Computed values

Crystal  Space group  Case  Functional  Incompressibility [GPa]
orthorhombic In3As2Sb  Pmn2_1  -  GGA-PBEsol  50
tetragonal CaPtAl3  I4mm  -  PET-OMAD-S (machine-learned potential)  78
K2SbBr5  C2  -  MACE-MPA-0 (machine-learned potential)  9
tetragonal Sr3In2O5Se  P4/mmm  -  HSE12s  91
orthorhombic ReMoB2  Amm2  -  GGA-PBEsol  349
frohbergite (FeTe2)  -  at a pressure of 1.5 GPa  PET-OMAD-S (machine-learned potential)  109
triclinic P2S3  P-1  -  rVV10  20
tetragonal AgZn2InO4  I-42m  -  SevenNet-0 (machine-learned potential)  107
rhombohedral Sr4N2ClI  R-3m  -  GGA-PBEsol  50
cubic Y2Ir6B  Fm-3m  -  SevenNet-l3i5 (machine-learned potential)  194
rhombohedral Y6NbSe12  R-3  -  GGA-PBEsol  58
tetragonal B2NP  P-4m2  -  GGA-PBEsol  237